Computed values

SmRhPb (P-62m) by r²SCAN -> volume 22.5 Å³ per atom
LaSnSbO6 (P6322) by HSE06 -> calculated band gap 4.92 eV
NaEuPO4 (P1) by r²SCAN -> energy of formation -2.81 eV per atom
NaPbBiTe3 (Cm) by r²SCAN+rVV10 -> net moment 0.00 μB per atom
KNb(BO3)2 (R-3m) by HSE06 -> calculated band gap 3.80 eV
Ba2FeO4 (Cmce), double counting: following, kelvin: 600 by PBEsol+DMFT at 600 K -> magnetic ions' share of the states at the poorer edge of that gap 38 %
KSnAs (P63mc) by PBE -> calculated least direct gap 0.45 eV
MnPoBr6 (R3) by r²SCAN+U+rVV10 -> density 4.86 g/cm³, energy above competing phases -11 meV/atom
CrNiP8 (P-31c) by PBE -> volume 14.1 Å³ per atom
Fe3GaAs (P-6m2) by r²SCAN -> largest atomic moment 2.79 μB, magnetisation 1.24 T, size of the spin polarisation at Fermi level 36 %, lead of parallel spins over the best other order 54.2 meV per magnetic atom
NaZnN (Cmme) by r²SCAN -> calculated band gap 1.37 eV
CsMnWBr6 (F-43m) by r²SCAN+rVV10 -> volume 32.2 Å³ per atom